Calculated properties

Formula  System  Theory  Remark  Result
substrate-free ZrO2 film with a thickness of 8 cation layers, cut parallel to the (101) plane of the polar Pca21 crystal  polar axis along c, 3 H2O adsorbed on each surface per 37 Å² cell  r²SCAN+rVV10  not checked against measurements; it may have no barrier to the lower form; sensitive to the arrangement of H; only metastable  vacuum level offset ΔE_vac (positive polar face minus negative polar face) -2.49 eV; ionisation potential shift relative to the clean slab (measured from the bulk valence band maximum, averaged over the two faces) -0.41 eV
substrate-free HfO2 film with a thickness of 8 cation layers, cut parallel to the (101) plane of the polar Pca21 crystal  polar axis along c, 3 H2O adsorbed on each surface per 36 Å² cell  r²SCAN+rVV10  not checked against measurements; it may have no barrier to the lower form; sensitive to the arrangement of H; only metastable  vacuum level offset ΔE_vac (positive polar face minus negative polar face) -3.10 eV; ionisation potential shift relative to the clean slab (measured from the bulk valence band maximum, averaged over the two faces) -0.81 eV
substrate-free Hf0.5Zr0.5O2 film with a thickness of 8 cation layers, cut parallel to the (101) plane of the polar Pca21 crystal  polar axis [001], Hf planes alternating with Zr planes, O → 2 F substitution at a coverage of 2 per 37 Å² on each surface  LDA on r²SCAN+rVV10 geometries  not checked against measurements; it may have no barrier to the lower form; only metastable  vacuum level offset ΔE_vac (positive polar face minus negative polar face) -1.67 eV